Relaxed structures from a DFT study of Re on Al's site in Ga3AlAs4 (P-43m)

They can include metastable forms and reference structures, such as a clean host or a free molecule. Learned potentials proposed many of the starting structures, and made any amorphous part.

A periodic cell (Al11As48Ga36Re, charge +1, atomic moments summing to 0.9 μB), relaxed in r2SCAN:
96
Lattice="5.6712 11.3425 5.6712 5.6712 5.6712 -11.3425 -5.6712 11.3425 -5.6712" pbc="T T T"
As 1.38 18.393 -15.62
Ga 0.024 14.169 -14.168
Ga 2.852 16.977 -14.159
As 4.258 12.76 -12.754
As 4.249 18.432 -12.757
As 1.417 15.592 -12.744
Ga 2.821 8.519 -11.305
Al 0.003 11.338 -11.333
Al 5.672 11.346 -11.339
Ga -2.824 14.181 -11.342
Ga 2.845 14.173 -11.331
Al 0.003 17.016 -11.336
Al 5.671 17.007 -11.34
Ga 2.831 19.844 -11.335
Al 5.668 22.672 -11.342
As 4.253 9.936 -9.92
As 1.414 12.759 -9.924
As 7.083 12.763 -9.924
As -1.412 15.599 -9.926
As 4.255 15.601 -9.92
As 1.414 18.43 -9.921
As 4.254 21.262 -9.923
As 7.084 24.083 -9.921
Ga 2.819 5.699 -8.494
Ga -0.007 8.515 -8.497
Ga 5.647 8.513 -8.495
Ga 2.826 11.346 -8.499
Ga 8.49 11.334 -8.512
Ga -2.827 11.373 -8.519
Ga 0.005 14.185 -8.508
Ga 5.659 14.169 -8.507
Ga 2.832 17.014 -8.504
Ga 8.488 16.978 -8.52
Ga 5.668 19.845 -8.502
Ga 2.839 22.676 -8.503
As 4.251 7.088 -7.078
As 1.414 9.926 -7.082
As 7.087 9.917 -7.085
As -1.406 12.757 -7.088
As 4.249 12.755 -7.084
As 1.412 15.602 -7.083
As 7.069 15.597 -7.086
As 4.25 18.43 -7.088
As 1.411 21.268 -7.09
As 7.094 21.261 -7.091
As 4.259 24.098 -7.091
Al 0 5.679 -5.67
Ga 2.832 8.513 -5.663
Al 0.008 11.345 -5.666
Al 5.676 11.347 -5.675
Ga -2.827 14.183 -5.702
Ga 2.829 14.177 -5.674
Ga 8.492 14.163 -5.708
Al -0.013 17.008 -5.669
Al 5.656 17.013 -5.67
Ga 2.825 19.845 -5.677
Ga -2.83 8.497 -5.631
As 1.419 7.085 -4.252
As -1.401 9.925 -4.252
As 4.26 9.933 -4.257
As 1.419 12.761 -4.251
As 4.248 15.594 -4.256
As 9.959 15.625 -4.284
As 1.412 18.426 -4.251
As 7.07 18.428 -4.252
As 4.24 21.26 -4.251
As 7.099 12.765 -4.246
As -1.429 15.584 -4.247
Ga 0.022 2.847 -2.843
Ga -2.824 5.67 -2.83
Ga 2.846 5.675 -2.837
Ga 0.009 8.5 -2.827
Ga 5.668 8.508 -2.839
Ga 2.837 11.342 -2.837
Ga 0.001 14.17 -2.834
Ga 5.664 14.178 -2.838
Ga 2.828 17.004 -2.835
Ga -0.03 19.833 -2.848
As 1.417 4.265 -1.416
As 4.257 7.089 -1.415
As 1.417 9.929 -1.415
As 4.253 12.758 -1.418
As 1.413 15.591 -1.414
As 7.089 15.591 -1.418
As -1.421 18.41 -1.42
As 4.236 18.437 -1.418
As 1.377 21.293 -1.392
Ga 2.827 8.5 -0.007
Al 5.668 11.341 -0.007
Ga 2.839 14.175 -0.002
As 4.251 9.923 1.404
As 1.42 12.762 1.421
As 7.084 12.761 1.406
As 4.256 15.593 1.415
As 4.285 12.728 4.282
Re 5.67 11.342 5.669

A periodic cell (Al5As24Ga18Re, charge +2, net moment 2 μB), relaxed in HSE06:
48
Lattice="-5.6712 -5.6712 5.6712 -5.6712 5.6712 5.6712 -5.6712 0 -11.3425" pbc="T T T"
Ga -8.522 0.062 -8.486
As -7.09 1.435 -7.071
Ga -8.477 -2.805 -5.723
Al -5.677 0.001 -5.652
Ga -8.493 2.832 -5.61
As -9.956 -4.269 -4.281
As -7.093 -1.428 -4.25
As -9.92 1.403 -4.254
Ga -2.866 -0.048 -2.857
Ga -11.39 -2.803 -2.813
Ga -8.497 -0.012 -2.83
Ga -11.27 2.83 -2.82
Ga -5.67 2.819 -2.827
As -7.096 -4.255 -1.43
As -9.913 -1.431 -1.421
As -4.283 -1.412 -1.419
As -12.747 1.432 -1.431
As -7.09 1.409 -1.418
As -9.921 4.271 -1.398
Ga -8.507 -2.855 -0.002
Al -11.326 0.001 -0.014
Al -5.689 0.001 0.011
Ga -8.507 2.82 -0.003
As -9.918 -4.254 1.424
As -12.73 -1.412 1.416
As -7.101 -1.431 1.419
As -1.388 -1.387 1.386
As -9.922 1.409 1.414
As -4.272 1.433 1.43
As -7.094 4.272 1.395
Ga -5.627 -2.803 2.809
Ga -8.517 -0.012 2.827
Ga -11.344 2.818 2.822
Ga -5.746 2.832 2.817
Ga -14.15 -0.049 2.852
As -9.922 -1.428 4.248
As -4.245 -1.402 4.245
As -7.059 -4.271 4.281
As -7.093 1.402 4.251
As -4.297 4.296 4.293
Al -11.339 0.001 5.65
Ga -8.523 2.829 5.606
Re -5.678 -5.656 5.679
Ga -8.537 -2.807 5.718
Al -5.672 0.008 5.67
As -7.1 -1.399 7.095
As -9.927 1.432 7.073
Ga -8.492 0.063 8.482

A periodic cell (Al5As24Ga18Re, charge +1, net moment 1 μB), relaxed in HSE06:
48
Lattice="-5.6712 -5.6712 5.6712 -5.6712 5.6712 5.6712 -5.6712 0 -11.3425" pbc="T T T"
Ga -8.512 0.047 -8.496
As -7.082 1.433 -7.078
As -9.963 4.285 -7.048
Ga -8.493 -2.817 -5.703
Al -5.67 0.006 -5.661
Ga -8.506 2.835 -5.641
As -9.958 -4.272 -4.291
As -7.091 -1.418 -4.26
As -9.92 1.405 -4.252
Ga -11.363 -2.819 -2.83
Ga -8.5 -0.008 -2.83
Ga -2.849 -0.036 -2.844
Ga -11.305 2.835 -2.837
Ga -5.667 2.83 -2.827
As -7.101 -4.253 -1.433
As -9.922 -1.422 -1.417
As -4.273 -1.418 -1.417
As -12.751 1.43 -1.424
As -7.087 1.414 -1.418
As -9.925 4.263 -1.408
Ga -8.507 -2.844 -0.003
Al -11.336 0.004 -0.007
Al -5.678 0.005 0.006
Re -0.008 0.007 0.006
Ga -8.507 2.831 -0.003
As -9.915 -4.253 1.427
As -12.741 -1.419 1.413
As -7.091 -1.423 1.413
As -9.924 1.415 1.414
As -4.266 1.433 1.424
As -7.089 4.263 1.405
Ga -5.651 -2.819 2.825
Ga -14.166 -0.037 2.839
Ga -8.514 -0.009 2.827
Ga -11.347 2.829 2.822
Ga -5.71 2.839 2.836
As -4.246 -1.404 4.243
As -7.094 1.404 4.25
As -7.057 -4.272 4.289
As -9.923 -1.417 4.256
Ga -8.511 2.831 5.637
Ga -8.521 -2.819 5.698
Al -11.346 0.005 5.657
Al -5.672 0.006 5.671
As -7.1 -1.402 7.098
As -9.934 1.43 7.078
As -7.063 4.275 7.057
Ga -8.503 0.047 8.493

A periodic cell (Al5As24Ga18Re), relaxed in HSE06:
48
Lattice="-5.6712 -5.6712 5.6712 -5.6712 5.6712 5.6712 -5.6712 0 -11.3425" pbc="T T T"
Ga -8.504 0.02 -8.506
As -7.085 1.432 -7.086
Ga -8.51 -2.828 -5.685
Al -5.67 0.005 -5.672
Ga -8.514 2.842 -5.667
As -9.961 -4.286 -4.294
As -7.089 -1.416 -4.261
As -9.925 1.413 -4.255
As -4.248 1.414 -4.252
Ga -11.349 -2.831 -2.845
Ga -8.507 -0.005 -2.837
Ga -2.832 -0.006 -2.832
Ga -11.331 2.841 -2.842
Ga -5.669 2.833 -2.834
As -15.627 -1.375 -1.383
As -9.93 -1.418 -1.415
As -4.262 -1.418 -1.421
As -12.76 1.428 -1.422
As -7.087 1.413 -1.418
As -9.923 4.26 -1.415
Ga -8.508 -2.84 -0.003
Al -11.348 0.005 -0.003
Al -5.668 0.004 0.002
Re -0.01 -0.002 0.006
Ga -8.507 2.835 -0.002
As -12.753 -1.418 1.418
As -7.087 -1.418 1.412
As -1.398 -1.388 1.391
As -9.925 1.413 1.415
As -4.259 1.429 1.421
As -7.091 4.26 1.412
Ga -5.665 -2.828 2.839
Ga -14.182 -0.006 2.827
Ga -8.508 -0.004 2.834
Ga -11.346 2.833 2.83
Ga -5.683 2.846 2.842
As -4.25 -1.403 4.248
As -12.767 1.413 4.248
As -7.053 -4.284 4.289
As -9.924 -1.417 4.258
As -7.089 1.413 4.253
Ga -8.503 -2.831 5.68
Al -11.344 0.004 5.669
Al -5.672 0.003 5.671
Ga -8.504 2.839 5.661
As -7.093 -1.404 7.092
As -9.931 1.43 7.086
Ga -8.511 0.02 8.503

A periodic cell (Al5As24Ga18Re, charge -1, net moment 1 μB), relaxed in HSE06:
48
Lattice="-5.6712 -5.6712 5.6712 -5.6712 5.6712 5.6712 -5.6712 0 -11.3425" pbc="T T T"
As -7.08 1.425 -7.095
Ga -8.529 -2.855 -5.662
Al -5.666 0.009 -5.677
Ga -8.501 2.854 -5.693
As -9.99 -4.331 -4.34
As -7.097 -1.402 -4.268
As -9.932 1.44 -4.263
Ga -11.32 -2.864 -2.876
Ga -5.687 -2.821 -2.837
Ga -8.515 0.015 -2.844
Ga -2.818 0.018 -2.811
Ga -11.36 2.863 -2.843
As -7.105 -4.253 -1.423
As -15.553 -1.356 -1.443
As -9.935 -1.411 -1.426
As -4.264 -1.414 -1.42
As -12.757 1.426 -1.421
As -7.081 1.423 -1.424
As -9.917 4.264 -1.419
Ga -8.507 -2.816 -0.003
Al -11.346 0.008 -0.003
Al -5.668 0.008 0.003
Ga -8.508 2.84 -0.003
As -9.911 -4.253 1.417
As -12.749 -1.415 1.419
As -7.08 -1.412 1.423
As -1.468 -1.363 1.447
As -9.932 1.424 1.423
As -4.258 1.428 1.421
As -7.1 4.264 1.415
Ga -11.327 -2.822 2.834
Ga -14.197 0.015 2.806
Ga -8.501 0.014 2.841
Ga -5.656 2.866 2.842
Ga -5.692 -2.863 2.872
Ga -2.877 0.007 2.874
As -7.022 -4.331 4.334
As -9.918 -1.402 4.265
As -4.279 -1.423 4.28
As -7.085 1.441 4.261
Ga -8.484 -2.856 5.655
Al -11.352 0.009 5.674
Al -5.675 0.005 5.672
Ga -8.517 2.851 5.691
Re -5.675 5.552 5.674
As -7.067 -1.425 7.064
As -9.937 1.422 7.094
Ga -8.468 0.007 8.466

A periodic cell (Al5As24Ga18Re, charge -2), relaxed in HSE06 with forces of up to 0.16 eV/Å left:
48
Lattice="-5.6712 -5.6712 5.6712 -5.6712 5.6712 5.6712 -5.6712 0 -11.3425" pbc="T T T"
As -7.077 1.418 -7.107
As -9.97 -1.446 -7.038
Al -5.664 0.02 -5.673
Ga -8.49 2.861 -5.714
Re -11.337 5.427 -5.67
Ga -8.553 -2.881 -5.629
As -10.035 -4.397 -4.388
As -7.107 -1.384 -4.269
As -9.935 1.461 -4.268
Ga -11.294 -2.892 -2.905
Ga -14.105 0.003 -2.905
Ga -5.699 -2.8 -2.834
Ga -8.519 0.038 -2.844
Ga -2.801 0.034 -2.791
Ga -11.384 2.878 -2.841
As -15.507 -1.338 -1.482
As -7.121 -4.244 -1.428
As -9.94 -1.398 -1.431
As -4.266 -1.409 -1.416
As -12.765 1.431 -1.416
As -7.073 1.436 -1.426
As -9.92 4.268 -1.418
Ga -8.507 -2.785 -0.001
Al -11.347 0.016 -0.006
Al -5.669 0.014 0.006
Ga -8.508 2.849 -0.002
As -9.899 -4.243 1.422
As -12.746 -1.411 1.415
As -7.076 -1.397 1.433
As -9.942 1.439 1.426
As -4.251 1.429 1.414
As -7.1 4.269 1.419
As -1.505 -1.339 1.477
Ga -11.318 -2.802 2.833
Ga -14.215 0.026 2.787
Ga -8.5 0.037 2.842
Ga -5.634 2.876 2.838
Ga -5.718 -2.894 2.899
Ga -2.912 -0.002 2.901
As -9.911 -1.384 4.269
As -7.083 1.461 4.267
As -6.969 -4.4 4.384
Ga -8.457 -2.883 5.621
Al -11.358 0.02 5.67
Al -5.675 0.002 5.671
Ga -8.525 2.861 5.713
As -7.047 -1.448 7.037
As -9.941 1.416 7.104

A periodic cell (Al5As24Ga18Re, charge +4), relaxed in HSE06 with forces of up to 0.16 eV/Å left:
48
Lattice="-5.6712 -5.6712 5.6712 -5.6712 5.6712 5.6712 -5.6712 0 -11.3425" pbc="T T T"
As -6.988 -1.323 -9.997
Ga -8.553 0.106 -8.455
As -9.907 -1.418 -7.101
As -7.076 1.433 -7.066
Re -11.344 -5.63 -5.665
Ga -8.451 -2.793 -5.727
Al -5.681 -0.004 -5.634
Ga -8.459 2.796 -5.573
As -9.975 -4.279 -4.297
As -9.924 1.388 -4.262
As -7.085 -1.435 -4.233
Ga -2.908 -0.06 -2.882
Ga -11.402 -2.788 -2.798
Ga -8.49 -0.02 -2.822
Ga -11.216 2.782 -2.773
Ga -5.689 2.817 -2.83
As -7.084 -4.238 -1.433
As -9.893 -1.441 -1.425
As -4.282 -1.397 -1.396
As -12.744 1.427 -1.418
As -7.097 1.412 -1.418
As -9.923 4.293 -1.395
Ga -8.51 -2.872 0
Al -11.298 -0.006 -0.024
Al -5.721 -0.012 0.019
Ga -8.503 2.808 -0.001
As -9.935 -4.24 1.428
As -12.728 -1.392 1.398
As -7.126 -1.443 1.427
As -9.915 1.411 1.413
As -4.281 1.425 1.413
As -7.093 4.298 1.392
Ga -5.614 -2.79 2.795
Ga -8.53 -0.019 2.824
Ga -11.33 2.813 2.82
Ga -5.793 2.788 2.766
Ga -14.115 -0.058 2.873
As -9.936 -1.432 4.235
As -7.047 -4.289 4.312
As -7.084 1.389 4.255
As -4.363 4.353 4.331
Al -11.336 0.004 5.633
Ga -8.551 2.786 5.57
Ga -8.571 -2.789 5.725
Al -5.664 -0.005 5.664
As -7.101 -1.408 7.09
As -9.937 1.43 7.074
Ga -8.451 0.103 8.442

A periodic cell (Al5As24Ga18Re, charge -4, net moment 2 μB), relaxed in HSE06:
48
Lattice="-5.6712 -5.6712 5.6712 -5.6712 5.6712 5.6712 -5.6712 0 -11.3425" pbc="T T T"
As -7.062 1.381 -7.141
Ga -8.495 2.83 -5.752
Al -5.65 0.03 -5.692
Ga -8.555 -2.871 -5.594
As -10.002 -4.388 -4.353
As -12.72 -1.466 -4.291
As -7.08 -1.346 -4.258
As -9.945 1.455 -4.273
Ga -11.259 -2.89 -2.896
Ga -5.689 -2.775 -2.819
Ga -14.151 -0.064 -2.843
Ga -2.802 0.047 -2.81
Ga -8.52 0.058 -2.843
Ga -11.422 2.846 -2.835
As -7.102 -4.211 -1.39
As -15.578 -1.378 -1.417
As -9.945 -1.354 -1.41
As -4.236 -1.415 -1.408
As -12.795 1.399 -1.384
As -7.066 1.45 -1.429
As -9.927 4.256 -1.433
Ga -8.506 -2.737 0.001
Al -11.368 0.016 0.02
Al -5.653 0.016 -0.022
Ga -8.511 2.856 -0.004
As -9.911 -4.214 1.39
As -12.777 -1.418 1.408
As -1.44 -1.386 1.416
As -7.071 -1.35 1.412
As -4.225 1.4 1.383
As -9.953 1.452 1.428
As -7.093 4.251 1.428
Ga -11.329 -2.781 2.817
Ga -2.864 -0.063 2.837
Ga -14.205 0.047 2.804
Ga -8.501 0.057 2.84
Ga -5.597 2.847 2.837
Ga -5.75 -2.889 2.89
As -7.003 -4.386 4.346
As -4.29 -1.464 4.287
As -9.938 -1.351 4.258
As -7.076 1.453 4.272
Ga -8.455 -2.871 5.589
Al -11.369 0.028 5.694
Al -5.672 -0.03 5.669
Ga -8.524 2.828 5.748
Re -5.674 5.525 5.674
As -9.953 1.38 7.139

A periodic cell (Al5As24Ga18Re, charge -3, net moment 3 μB), relaxed in HSE06:
48
Lattice="-5.6712 -5.6712 5.6712 -5.6712 5.6712 5.6712 -5.6712 0 -11.3425" pbc="T T T"
As -7.07 1.386 -7.132
As -9.962 4.285 -7.049
Al -5.656 0.016 -5.703
Ga -8.513 2.828 -5.745
Ga -8.539 -2.849 -5.628
As -9.964 -4.305 -4.3
As -12.744 -1.434 -4.268
As -7.072 -1.373 -4.26
As -9.937 1.436 -4.267
Ga -11.295 -2.857 -2.869
Ga -5.677 -2.8 -2.818
Ga -14.193 -0.066 -2.809
Ga -8.517 0.031 -2.847
Ga -2.808 0.043 -2.824
Ga -11.415 2.831 -2.845
As -7.088 -4.231 -1.389
As -9.938 -1.373 -1.404
As -4.228 -1.418 -1.415
As -12.79 1.392 -1.388
As -7.073 1.434 -1.426
As -9.927 4.244 -1.436
Ga -8.509 -2.783 0.001
Al -11.37 0.007 0.023
Al -5.649 0.007 -0.022
Ga -8.509 2.85 -0.003
As -9.929 -4.233 1.391
As -12.786 -1.42 1.414
As -7.078 -1.373 1.405
As -9.944 1.437 1.425
As -4.225 1.391 1.386
As -7.088 4.241 1.432
Ga -11.341 -2.802 2.818
Ga -2.821 -0.068 2.804
Ga -14.202 0.044 2.818
Ga -8.501 0.032 2.844
Ga -5.602 2.829 2.843
Ga -5.717 -2.858 2.866
As -7.049 -4.305 4.297
As -9.945 -1.373 4.257
As -4.27 -1.432 4.265
As -7.08 1.434 4.267
Ga -8.477 -2.848 5.621
Al -11.362 0.016 5.701
Al -5.673 -0.021 5.671
Ga -8.504 2.828 5.742
Re -5.671 5.662 5.669
As -7.053 4.283 7.044
As -9.944 1.387 7.128

A periodic cell (Al5As24Ga18Re, charge +3, net moment 1 μB), relaxed in HSE06:
48
Lattice="-5.6712 -5.6712 5.6712 -5.6712 5.6712 5.6712 -5.6712 0 -11.3425" pbc="T T T"
As -7.087 1.429 -7.076
Ga -8.463 -2.806 -5.727
Al -5.684 -0.003 -5.644
Ga -8.471 2.813 -5.591
As -9.991 -4.275 -4.281
As -9.922 1.397 -4.259
As -12.676 4.293 -4.294
As -7.097 -1.433 -4.242
As -4.26 1.425 -4.243
Ga -2.896 -0.06 -2.867
Ga -14.137 0.08 -2.869
Ga -11.393 -2.794 -2.798
Ga -8.495 -0.014 -2.822
Ga -11.254 2.815 -2.81
Ga -5.682 2.819 -2.828
As -7.095 -4.246 -1.426
As -9.911 -1.431 -1.419
As -4.297 -1.407 -1.403
As -12.737 1.425 -1.422
As -7.096 1.416 -1.418
As -9.928 4.279 -1.395
Ga -8.513 -2.856 0.003
Al -11.312 0.001 -0.01
Al -5.711 0.002 0.014
Ga -8.512 2.819 -0.001
As -12.728 -1.403 1.409
As -7.11 -1.432 1.424
As -9.926 1.417 1.419
As -4.292 1.43 1.431
As -7.102 4.282 1.399
Ga -5.63 -2.795 2.801
Ga -8.532 -0.015 2.823
Ga -11.345 2.818 2.827
Ga -5.776 2.82 2.81
Ga -14.134 -0.06 2.871
Ga -2.878 0.078 2.866
As -9.929 -1.43 4.246
As -4.247 -1.418 4.249
As -7.033 -4.274 4.289
As -7.102 1.396 4.261
As -4.364 4.303 4.308
Al -11.343 -0.002 5.648
Ga -8.552 2.81 5.595
Re -5.683 -5.644 5.681
Ga -8.564 -2.807 5.73
Al -5.675 0.004 5.669
As -7.105 -1.412 7.097
As -9.94 1.424 7.084

A periodic cell (Al5As24Ga18Re, charge -2, net moment 2 μB), relaxed in HSE06:
48
Lattice="-5.6712 -5.6712 5.6712 -5.6712 5.6712 5.6712 -5.6712 0 -11.3425" pbc="T T T"
As -7.08 -1.341 -9.924
As -7.109 1.415 -7.105
Al -5.684 0.013 -5.701
Ga -8.523 2.876 -5.715
Ga -8.534 -2.887 -5.64
As -9.939 -4.366 -4.276
As -7.095 -1.4 -4.271
As -9.937 1.445 -4.269
Ga -11.308 -2.891 -2.871
Ga -14.147 -0.042 -2.853
Ga -8.52 0.022 -2.855
Ga -2.852 0.021 -2.865
Ga -5.684 -2.811 -2.825
Ga -11.383 2.862 -2.845
As -7.073 -4.237 -1.38
As -9.937 -1.401 -1.428
As -4.252 -1.406 -1.421
As -15.607 -1.324 -1.401
As -12.761 1.404 -1.415
As -7.08 1.425 -1.429
As -9.922 4.255 -1.415
Ga -8.507 -2.796 -0.002
Al -11.351 0.004 0.006
Al -5.665 0.011 -0.004
Re -0.019 -0.009 -0.006
Ga -8.508 2.839 -0.001
As -9.944 -4.237 1.377
As -12.76 -1.411 1.424
As -7.081 -1.393 1.423
As -9.938 1.427 1.428
As -4.252 1.411 1.419
As -7.091 4.255 1.413
Ga -11.332 -2.815 2.826
Ga -5.7 -2.88 2.855
Ga -14.163 0.021 2.857
Ga -8.497 0.027 2.851
Ga -2.866 -0.04 2.853
Ga -5.63 2.872 2.853
As -7.082 -4.34 4.251
As -4.28 -1.453 4.281
As -9.922 -1.395 4.266
As -7.077 1.446 4.269
Ga -8.484 -2.878 5.634
Al -11.332 0.017 5.698
Al -5.672 -0.013 5.671
Ga -8.491 2.875 5.713
As -7.06 -1.455 7.06
As -9.903 1.415 7.103

A periodic cell (Al5As24Ga18Re, charge +2, net moment 2 μB), relaxed in DD-RSH-CAM:
48
Lattice="-5.6712 -5.6712 5.6712 -5.6712 5.6712 5.6712 -5.6712 0 -11.3425" pbc="T T T"
As -7.061 -1.385 -9.949
Ga -8.529 0.062 -8.477
As -7.086 1.434 -7.068
Ga -8.478 -2.804 -5.722
Al -5.676 0.002 -5.655
Ga -8.494 2.828 -5.61
As -9.949 -4.27 -4.275
As -7.087 -1.423 -4.257
As -9.918 1.394 -4.253
As -4.258 1.42 -4.248
Ga -2.871 -0.05 -2.865
Ga -11.384 -2.803 -2.812
Ga -8.487 -0.012 -2.826
Ga -11.272 2.819 -2.821
Ga -5.675 2.825 -2.826
As -9.912 -1.424 -1.417
As -4.283 -1.408 -1.413
As -12.746 1.427 -1.425
As -7.083 1.411 -1.41
As -9.929 4.27 -1.397
Ga -8.508 -2.858 -0.004
Al -11.327 0.001 -0.014
Al -5.689 0 0.013
Ga -8.506 2.823 -0.004
As -12.731 -1.406 1.411
As -7.103 -1.427 1.415
As -9.926 1.411 1.406
As -4.271 1.428 1.423
As -7.086 4.269 1.396
Ga -5.631 -2.803 2.808
Ga -8.528 -0.014 2.821
Ga -11.34 2.823 2.818
Ga -5.744 2.819 2.816
Ga -14.145 -0.05 2.861
As -12.757 1.42 4.244
As -7.096 1.392 4.25
As -7.066 -4.271 4.275
As -9.929 -1.421 4.254
As -4.255 -1.401 4.252
Ga -8.52 2.826 5.606
Re -5.677 -5.655 5.677
Ga -8.536 -2.803 5.716
Al -11.341 0.002 5.655
Al -5.672 0.013 5.671
As -7.09 -1.397 7.091
As -9.93 1.433 7.069
Ga -8.486 0.064 8.473
As -9.964 -1.376 9.957

A periodic cell (Al5As24Ga18Re, charge +1, net moment 1 μB), relaxed in DD-RSH-CAM:
48
Lattice="-5.6712 -5.6712 5.6712 -5.6712 5.6712 5.6712 -5.6712 0 -11.3425" pbc="T T T"
Ga -8.516 0.038 -8.49
As -7.081 1.428 -7.076
Ga -8.493 -2.816 -5.704
Al -5.671 0.007 -5.661
Ga -8.503 2.833 -5.639
As -9.955 -4.272 -4.281
As -7.089 -1.413 -4.264
As -9.92 1.4 -4.254
Ga -2.857 -0.043 -2.853
Ga -11.363 -2.815 -2.823
Ga -8.491 -0.003 -2.828
Ga -11.303 2.827 -2.833
Ga -5.667 2.835 -2.826
As -7.093 -4.252 -1.43
As -9.919 -1.412 -1.414
As -4.279 -1.414 -1.411
As -12.753 1.422 -1.422
As -7.079 1.416 -1.409
As -9.931 4.266 -1.403
Ga -8.507 -2.843 -0.005
Al -11.337 0.005 -0.01
Al -5.679 0.005 0.011
Ga -8.506 2.835 -0.004
As -9.921 -4.251 1.423
As -12.735 -1.414 1.409
As -7.094 -1.417 1.412
As -9.931 1.417 1.406
As -4.263 1.425 1.421
As -7.083 4.265 1.402
Ga -5.652 -2.816 2.82
Ga -14.158 -0.043 2.846
Ga -8.522 -0.004 2.822
Ga -11.347 2.834 2.82
Ga -5.711 2.831 2.831
As -7.062 -4.273 4.281
As -9.926 -1.41 4.259
As -4.256 -1.404 4.252
As -7.093 1.4 4.251
As -4.296 4.281 4.294
Ga -8.515 2.827 5.634
Re -5.679 -5.659 5.677
Ga -8.523 -2.817 5.697
Al -11.346 0.005 5.66
Al -5.673 0.011 5.672
As -7.091 -1.402 7.091
As -9.936 1.424 7.077
As -7.059 4.271 7.057
Ga -8.499 0.039 8.486

A periodic cell (Al5As24Ga18Re), relaxed in DD-RSH-CAM:
48
Lattice="-5.6712 -5.6712 5.6712 -5.6712 5.6712 5.6712 -5.6712 0 -11.3425" pbc="T T T"
Ga -8.504 0.019 -8.506
As -7.082 1.429 -7.084
Ga -8.511 -2.828 -5.684
Al -5.67 0.005 -5.672
Ga -8.514 2.842 -5.668
As -9.963 -4.288 -4.296
As -7.086 -1.413 -4.264
As -9.927 1.412 -4.258
As -4.25 1.412 -4.254
Ga -11.348 -2.83 -2.845
Ga -8.508 -0.005 -2.837
Ga -2.832 -0.005 -2.831
Ga -11.332 2.841 -2.842
Ga -5.669 2.834 -2.834
As -15.629 -1.373 -1.382
As -9.932 -1.415 -1.412
As -4.265 -1.416 -1.419
As -12.758 1.425 -1.419
As -7.085 1.41 -1.415
As -9.926 4.263 -1.413
Ga -8.508 -2.84 -0.003
Al -11.348 0.005 -0.003
Al -5.668 0.004 0.001
Re -0.009 -0.002 0.007
Ga -8.507 2.836 -0.002
As -12.751 -1.416 1.415
As -7.085 -1.415 1.409
As -1.396 -1.386 1.389
As -9.928 1.411 1.413
As -4.261 1.426 1.418
As -7.088 4.263 1.41
Ga -5.666 -2.828 2.839
Ga -14.182 -0.006 2.827
Ga -8.508 -0.004 2.835
Ga -11.346 2.833 2.83
Ga -5.681 2.846 2.842
As -7.051 -4.286 4.291
As -9.926 -1.414 4.261
As -4.253 -1.401 4.251
As -12.765 1.411 4.251
As -7.086 1.411 4.256
Ga -8.503 -2.831 5.679
Al -11.344 0.004 5.669
Al -5.672 0.002 5.671
Ga -8.504 2.838 5.662
As -7.091 -1.402 7.089
As -9.934 1.427 7.083
Ga -8.512 0.018 8.503

A periodic cell (Al5As24Ga18Re, charge -1, net moment 1 μB), relaxed in DD-RSH-CAM:
48
Lattice="-5.6712 -5.6712 5.6712 -5.6712 5.6712 5.6712 -5.6712 0 -11.3425" pbc="T T T"
As -7.077 1.422 -7.093
Ga -8.528 -2.856 -5.661
Al -5.665 0.009 -5.678
Ga -8.501 2.854 -5.695
As -9.992 -4.333 -4.343
As -7.095 -1.399 -4.272
As -9.934 1.44 -4.265
Ga -11.319 -2.865 -2.877
Ga -5.688 -2.821 -2.838
Ga -8.516 0.015 -2.846
Ga -2.817 0.019 -2.809
Ga -11.362 2.864 -2.844
As -7.103 -4.256 -1.421
As -15.551 -1.352 -1.443
As -9.938 -1.409 -1.424
As -4.267 -1.411 -1.418
As -12.754 1.423 -1.418
As -7.079 1.42 -1.422
As -9.919 4.266 -1.418
Ga -8.507 -2.816 -0.003
Al -11.346 0.008 -0.003
Al -5.668 0.008 0.003
Ga -8.508 2.84 -0.003
As -9.913 -4.255 1.415
As -12.747 -1.413 1.417
As -7.076 -1.41 1.421
As -1.472 -1.36 1.448
As -9.934 1.421 1.42
As -4.262 1.425 1.418
As -7.098 4.266 1.414
Ga -11.327 -2.823 2.834
Ga -14.197 0.016 2.805
Ga -8.499 0.014 2.842
Ga -5.654 2.868 2.844
Ga -5.692 -2.864 2.872
Ga -2.881 0.007 2.877
As -7.02 -4.333 4.337
As -9.921 -1.399 4.268
As -4.283 -1.422 4.284
As -7.082 1.441 4.263
Ga -8.484 -2.857 5.654
Al -11.353 0.008 5.674
Al -5.675 0.007 5.672
Ga -8.517 2.851 5.692
Re -5.675 5.548 5.675
As -7.062 -1.424 7.059
As -9.94 1.419 7.092
Ga -8.465 0.007 8.463

A periodic cell (Al5As24Ga18Re, charge -2), relaxed in DD-RSH-CAM with forces of up to 0.18 eV/Å left:
48
Lattice="-5.6712 -5.6712 5.6712 -5.6712 5.6712 5.6712 -5.6712 0 -11.3425" pbc="T T T"
As -7.074 1.415 -7.104
As -9.974 -1.446 -7.034
Al -5.662 0.019 -5.673
Ga -8.491 2.862 -5.715
Re -11.338 5.423 -5.669
Ga -8.552 -2.883 -5.628
As -10.037 -4.398 -4.391
As -7.105 -1.381 -4.274
As -9.938 1.462 -4.271
Ga -11.293 -2.895 -2.904
Ga -14.101 0.002 -2.909
Ga -5.7 -2.8 -2.835
Ga -8.521 0.037 -2.845
Ga -2.802 0.036 -2.789
Ga -11.385 2.879 -2.843
As -15.504 -1.334 -1.483
As -7.119 -4.246 -1.425
As -9.945 -1.397 -1.43
As -4.269 -1.407 -1.415
As -12.762 1.428 -1.414
As -7.071 1.433 -1.424
As -9.921 4.27 -1.417
Ga -8.507 -2.784 -0.001
Al -11.348 0.015 -0.006
Al -5.668 0.013 0.005
Ga -8.508 2.848 -0.002
As -9.901 -4.245 1.419
As -12.744 -1.409 1.414
As -7.071 -1.396 1.432
As -9.944 1.435 1.424
As -4.255 1.427 1.411
As -7.099 4.272 1.418
As -1.509 -1.336 1.479
Ga -11.317 -2.803 2.835
Ga -14.215 0.028 2.786
Ga -8.498 0.036 2.844
Ga -5.632 2.879 2.84
Ga -5.718 -2.895 2.898
Ga -2.916 -0.002 2.904
As -9.913 -1.381 4.274
As -7.081 1.462 4.27
As -6.967 -4.401 4.386
Ga -8.458 -2.884 5.62
Al -11.36 0.019 5.671
Al -5.675 0.004 5.67
Ga -8.525 2.862 5.714
As -7.042 -1.448 7.033
As -9.944 1.413 7.101
